Q: What does LDA give for a film with its surfaces parallel to the (100) planes of OsSb2 (about 9 Å thick, with Bi for the outermost Sb)?
A: The density of states within about 0.2 eV of the Fermi level is 0.721 states/eV per atom.